Simulation summary

Compound, Symmetry, Functional, "Near-Fermi-level density of states (DOS, window half-width ≈ 0.2 eV) [states/eV per atom]", Average Fermi velocity [10⁵ m/s], Spin polarisation of the electronic states near the Fermi level [%], Maximum local spin moment [Bohr magnetons]
Cr1 Fe1 Te2, P-3m1, LDA, 0.530, 3.650, 57.60, 3.135